| Formula | Case | Theory | Remark | Quadrupole coupling C_Q of ¹⁷O [MHz] |
|---|---|---|---|---|
| amorphous InGaZnO4 of low density (4.75 g/cm³) | O atom (bonded to 3 In; 3.70 Å from the defect) at interstitial H (charge -1; as H on metal; nearest metals Ga at 1.6 Å, In at 2.6 Å, Zn at 2.7 Å, In at 3.4 Å and Ga at 3.6 Å) | LAK on r²SCAN geometries | such values missed their lab check; a learned potential made the glass; usually not the lowest form at this charge | 4.65 |